At the DFT (PBEsol) level, the (101) surface plane of Ti3Mo2Zn in P4/mmm (12.0 Å thick layer) (remark: doubtful: the average over energy may be far from the value at the Fermi level itself, and can even change the other way) shows a DOS near E_F (about ±0.2 eV) of 1.089 states/eV per atom.

According to DFT (r2SCAN), the (11-20) surface plane of ScZr2Rh4Zn in R-3m (11.2 Å thick layer) has a DOS near E_F (about ±0.2 eV) of 0.569 states/eV per atom.

According to HISS, the (110) surface plane of MnRh2Ga in Fm-3m (10.6 Å thick layer) has a DOS near E_F (about ±0.2 eV) of 0.211 states/eV per atom, a spin polarization near E_F of -25.42 % and a maximum atom-resolved spin moment of 4.474 Bohr magnetons.

At the DFT (r2SCAN) level, the (110) surface of UAs in Pm-3m (14.6 Å film) shows a DOS near E_F (about ±0.2 eV) of 0.777 states/eV per atom, a spin polarization near E_F of 81.87 % and a maximum atom-resolved spin moment of 2.809 Bohr magnetons.

According to DFT (PBEsol), the (001) surface of Fe4Co in Fmmm (9.9 Å film) (remark: doubtful: two programs disagree under PBEsol) has a DOS near E_F (about ±0.2 eV) of 0.972 states/eV per atom and a spin polarization near E_F of -28.59 %.

At the optPBE-vdW level, a thin (001)-oriented layer of CeSbTe (≈9 Å thick, Te → S substitution at the outermost Te sites) shows a DOS near E_F (about ±0.2 eV) of 2.185 states/eV per atom, a spin polarization near E_F of 90.40 % and a maximum atom-resolved spin moment of 0.901 Bohr magnetons.

At the hybrid DFT (HSE06) level, the (11-20) surface plane of PtNi2Cu3 in P-6m2 (5.2 Å thick layer) shows a DOS near E_F (about ±0.2 eV) of 0.223 states/eV per atom, a spin polarization near E_F of -11.09 % and a maximum atom-resolved spin moment of 1.040 Bohr magnetons.

According to SG4, the (100) surface plane of LaRhNiSnSb in P4/nmm (4.4 Å thick layer) has a DOS near E_F (about ±0.2 eV) of 0.656 states/eV per atom.

According to DFT (r2SCAN), AgZnGa in P3m1 has a DOS near E_F (about ±0.2 eV) of 0.300 states/eV per atom and a Fermi-surface average of v_F of 10.74 10⁵ m/s.

According to mBEEF, TiCoAl in Cmcm has a DOS near E_F (about ±0.2 eV) of 0.600 states/eV per atom.

According to hybrid DFT (HSE06), the (110) surface of Pd2AgSn in Fm-3m (4.5 Å film) has a DOS near E_F (about ±0.2 eV) of 0.339 states/eV per atom.

According to DFT (PBEsol), a thin (100)-oriented layer of MgScHf (≈8 Å thick, Mg → Ag substitution at the outermost Mg sites) has a DOS near E_F (about ±0.2 eV) of 1.396 states/eV per atom.

At the DFT (r2SCAN) level, the (110) surface plane of HfRhNiSn in F-43m (9.0 Å thick layer) shows a DOS near E_F (about ±0.2 eV) of 0.657 states/eV per atom.

At the hybrid DFT (HSE06) level, the (010) surface plane of Zr2Ti3Ge4 in P21/c (3.4 Å thick layer) shows a DOS near E_F (about ±0.2 eV) of 0.619 states/eV per atom.

At the r²SCAN+SOC level, the (100) surface plane of In3B2PAs4 in Imm2 (7.6 Å thick layer) shows a DOS near E_F (about ±0.2 eV) of 0.099 states/eV per atom.

According to WC, the (10-10) surface plane of Sc3PdAl3Si2 in P-62m (11.4 Å thick layer) has a DOS near E_F (about ±0.2 eV) of 0.333 states/eV per atom.

At the DFT (PBEsol) level, the (100) surface plane of MgLaZn2In in I-4m2 (4.4 Å thick layer) shows a DOS near E_F (about ±0.2 eV) of 1.099 states/eV per atom.

According to DFT (PBEsol), Ba2Pt in R-3m has a DOS near E_F (about ±0.2 eV) of 0.496 states/eV per atom, a Fermi-surface average of v_F of 4.317 10⁵ m/s, a shear modulus (VRH average) of 7.08 GPa, an E_VRH of 18.35 GPa, an elastic stiffness coefficient c11 of 36.94 GPa and an elastic stiffness coefficient c12 of 13.74 GPa.

At the WC level, the (100) surface of RuRh3 in I4/mmm (5.7 Å film) shows a DOS near E_F (about ±0.2 eV) of 1.473 states/eV per atom.

According to DFT (PBEsol), the (11-20) surface plane of Y2BiTe in R-3m (10.9 Å thick layer) has a DOS near E_F (about ±0.2 eV) of 0.517 states/eV per atom.

At the hybrid DFT (HSE06) level, the (11-20) surface plane of La2PtPd in R-3m (8.4 Å thick layer) shows a DOS near E_F (about ±0.2 eV) of 0.550 states/eV per atom.

At the TM level, the (110) surface plane of Heusler HfNi2Al (8.5 Å thick layer) shows a DOS near E_F (about ±0.2 eV) of 0.579 states/eV per atom.

According to WC, BaPtNiAl5 in Imm2 has a DOS near E_F (about ±0.2 eV) of 0.322 states/eV per atom.

According to DFT (r2SCAN), the (11-20) surface plane of Sc4Ru2PdGa in R-3m (4.5 Å thick layer) has a DOS near E_F (about ±0.2 eV) of 0.763 states/eV per atom.

At the MS1 level, the (010) surface plane of IrTe5 in C2/m (4.1 Å thick layer) (remark: doubtful) shows a DOS near E_F (about ±0.2 eV) of 0.321 states/eV per atom.

At the hybrid DFT (HSE06) level, a thin (110)-oriented layer of MgAuIn (≈9 Å thick, Au → Cu substitution at the outermost Au sites) shows a DOS near E_F (about ±0.2 eV) of 0.304 states/eV per atom.

According to r²SCAN+SOC, the (010) surface of IrSn4 in Ccce (17.2 Å film) (remark: doubtful) has a DOS near E_F (about ±0.2 eV) of 0.340 states/eV per atom.

According to DFT (PBEsol), the (11-20) surface plane of Nb2V2CN3 in P3m1 (5.8 Å thick layer) has a DOS near E_F (about ±0.2 eV) of 0.679 states/eV per atom, a spin polarization near E_F of 24.89 % and a maximum atom-resolved spin moment of 0.602 Bohr magnetons.

According to DFT (LDA), HfRuPtSi2 in I-4m2 has a DOS near E_F (about ±0.2 eV) of 0.365 states/eV per atom.

According to WC, AuAl8 in I4/mmm has a DOS near E_F (about ±0.2 eV) of 0.327 states/eV per atom.

According to DFT (r2SCAN), a thin (100)-oriented layer of CrRh3 (≈8 Å thick, Cr → Ga substitution at the outermost Cr sites) has a DOS near E_F (about ±0.2 eV) of 1.041 states/eV per atom, a spin polarization near E_F of 31.89 % and a maximum atom-resolved spin moment of 2.519 Bohr magnetons.

According to DFT (LDA), FeIn2S4 in I-42m has a DOS near E_F (about ±0.2 eV) of 0.392 states/eV per atom, a spin polarization near E_F of -99.77 % and a maximum atom-resolved spin moment of 3.039 Bohr magnetons.